Li4TaNb3O12 in #146
functional: DFT (PBE)
remark: doubtful: it includes the strain energy of another functional's geometry
energy of formation: -2.61 eV/atom

ordered Hf0.5Ti0.5O2 in #26, Zr dopant on a Hf site, substituted fraction x = 1/4
functional: DFT (r2SCAN)
lattice constant a: 3.862 Å
lattice constant b: 9.344 Å
lattice constant c: 6.137 Å
mean distance from the doped site to its 5 nearest neighbours: 2.028 Å
change in volume per atom: 0.201 %

ordered Ga0.5Al0.5As in #156, neutral Al antisite on the As site (next to 3 Al and 1 Ga), biaxially strained by -0.8% in the (0001) plane, supercell of 36 atoms, pure-element chemical potentials
functional: MACE-MPA-0 (machine-learned potential)
defect formation energy: 2.39 eV

ScGaMgO4 (11-20) surface in #160, t_film = 5.0 Å
functional: revTPSS
electron affinity: 2.50 eV

beta-magnesium pyrophosphate in #12, Ge dopant on a P site, dopant: Ge, 25%
functional: DFT (PBEsol)
net spin moment of the cell: 1 μB
largest spin moment on one atom: 0.178 μB

SrMgO2 (001) surface in #62, t_film = 11.4 Å
functional: rigid-ion Morse (force field)
surface energy: 1.15 J/m2

AgAl (11-20) surface in #166, t_film = 4.4 Å
functional: optB88-vdW
work function: 4.68 eV

SnSi2 in #156, neutral Sn antisite on the Si site (next to 1 Si and 3 Sn), supercell of 24 atoms, under silicon-rich conditions
functional: optB88-vdW
remark: doubtful: it includes the strain energy of another functional's geometry
defect formation energy: 0.06 eV

Ge2BiSb3Te8 in Cm
functional: optB88-vdW
remark: doubtful: it includes the strain energy of another functional's geometry
energy of formation: -0.13 eV/atom

W2MoSi6 in Fmmm, (001) surface, 13.6 Å film
functional: DFT (PBEsol)
surface energy: 2.57 J/m2

Zn3CdCl6Br2 in #156
functional: PET-MAD-S 1.6+D3(BJ) (machine-learned potential)
remark: doubtful: the cell and its end members may not have kept one structure
energy of mixing from Cd2Cl3Br and Zn2Cl3Br in the P3m1 structure: 11.4 meV/atom

Cd2ZnSe3 (100) surface in #119, t_film = 4.3 Å
functional: HSE06@PBE
electron affinity: 3.54 eV

B1 calcium selenide (001) surface, t_film = 17.9 Å
functional: BLYP
ionization energy: 4.58 eV

NaLi2Sc3N3Cl3 (010) surface in #8, t_film = 10.0 Å
functional: DFT (PBEsol)
electron affinity: 2.18 eV

YGaO3 in R-3c
functional: BLYP
hole mass (harmonic mean over directions): 1.133 m_e
highest zone-centre vibration of the computed cell: 634.6 cm⁻¹

Be2MnCo in Fm-3m, (110) surface, 7.4 Å film
functional: DFT (PBEsol)
surface energy: 2.87 J/m2